Crystal & Case & Theory & Remark & Result \\
\hline
In2O3 in the Ia-3 structure with 3.12% substitution of In by Ce (9.5×10²⁰ cm⁻³) & neutral dopants in a periodic cell, adjacent to 6 O, pure-host r2SCAN lattice, point group 2 at the site & r²SCAN & not checked against measurements; another form is close in energy, and other methods may prefer it; dopant states pin the Fermi level, so the carrier count is an estimate & SOC-induced change in E_F − E_CBM (undoped host, rigid-band approximation, same electron concentration) -0.001 eV \\
Si_Ga-substituted α-Ga2O3 (R-3c) at an Si fraction of 1.56% on the Ga site, 6.5×10²⁰ cm⁻³ & neutral dopants in a periodic supercell, undoped r2SCAN lattice parameters & r²SCAN & not checked against measurements & SOC-induced change in E_F − E_CBM (undoped host, rigid-band approximation, same electron concentration) 0.000 eV \\
ZnTe:N (F-43m, [N] = 1.1×10²¹ cm⁻³, 6.25% of the Te sublattice) & ordered neutral dopants, lattice constants fixed at pristine r2SCAN+rVV10 values & r²SCAN & not checked against measurements & spin-orbit correction to the Fermi level's depth below the valence band maximum of the undoped host with rigid bands at the same hole density 0.173 eV \\
GaP:Zn (F-43m, [Zn] = 1.5×10²¹ cm⁻³, 6.25% of the Ga sublattice) & neutral dopants in a periodic supercell, undoped r2SCAN lattice parameters & r²SCAN & not checked against measurements & spin-orbit correction to the Fermi level's depth below the valence band maximum of the undoped host with rigid bands at the same hole density 0.027 eV \\
Zn2SnO4 (P4122) with In on 3.12% of the Zn sites (7.7×10²⁰ cm⁻³) & periodic array of neutral dopants, site beside 6 O, at the undoped r2SCAN lattice, site symmetry 2 & r²SCAN & not checked against measurements; another form is close in energy, and other methods may prefer it & SOC-induced change in E_F − E_CBM (undoped host, rigid-band approximation, same electron concentration) 0.000 eV \\
BAs:Zn (F-43m, [Zn] = 2.3×10²¹ cm⁻³, 6.25% of the B sublattice) & neutral dopants in a periodic supercell, undoped r2SCAN lattice parameters & r²SCAN & not checked against measurements & spin-orbit correction to the Fermi level's depth below the valence band maximum of the undoped host with rigid bands at the same hole density 0.065 eV \\
InAlP2 (space group P-4m2) in which Si replaces 3.12% of the In atoms (3.4×10²⁰ cm⁻³) & ordered alloy, neutral dopants in a periodic supercell, undoped r2SCAN lattice parameters & r²SCAN & not checked against measurements & SOC-induced change in E_F − E_CBM (undoped host, rigid-band approximation, same electron concentration) 0.023 eV \\
Mo-site-doped 2H-MoSe2 (P63/mmc) with an atomic ratio Ti/(Mo + Ti) of 4.17% (6.7×10²⁰ cm⁻³) & bulk layered structure, superlattice of neutral dopant atoms, dopant-free r2SCAN+rVV10 cell parameters & r²SCAN on r²SCAN+rVV10 geometries & not checked against measurements & spin-orbit correction to the Fermi level's depth below the valence band maximum of the undoped host with rigid bands at the same hole density -0.019 eV \\
In2O3 (Ia-3) with Se on 6.25% of the In sites (1.9×10²¹ cm⁻³) & periodic array of neutral dopants, site beside 6 O, at the undoped r2SCAN lattice, site symmetry 1 & r²SCAN & not checked against measurements; another form is close in energy, and other methods may prefer it & SOC-induced change in E_F − E_CBM (undoped host, rigid-band approximation, same electron concentration) -0.002 eV \\
BAs (F-43m) with Ge on 6.25% of the B sites (2.3×10²¹ cm⁻³) & periodic array of neutral dopants, at the undoped r2SCAN lattice & r²SCAN & not checked against measurements & SOC-induced change in E_F − E_CBM (undoped host, rigid-band approximation, same electron concentration) 0.000 eV \\
Zn2SnO4 (P4122) with Ce replacing 12.5% of the Zn atoms, i.e. 3.1×10²¹ Ce atoms per cm³ & dopants neutral and periodically repeated, 4-fold coordinated by O, cell held at the undoped r2SCAN lattice & r²SCAN & not checked against measurements & SOC-induced change in E_F − E_CBM (undoped host, rigid-band approximation, same electron concentration) -0.001 eV \\
GaAs:Ca (F-43m, [Ca] = 1.4×10²¹ cm⁻³, 6.25% of the Ga sublattice) & neutral dopants in a periodic supercell, undoped r2SCAN lattice parameters & r²SCAN & not checked against measurements & spin-orbit correction to the Fermi level's depth below the valence band maximum of the undoped host with rigid bands at the same hole density 0.102 eV \\
heavily silicon-doped InAlP2 (P-4m2) with 12.5% indium-site substitution (1.4×10²¹ cm⁻³) & ordered alloy, neutral dopants in a periodic supercell, undoped r2SCAN lattice parameters & r²SCAN & not checked against measurements & SOC-induced change in E_F − E_CBM (undoped host, rigid-band approximation, same electron concentration) 0.023 eV \\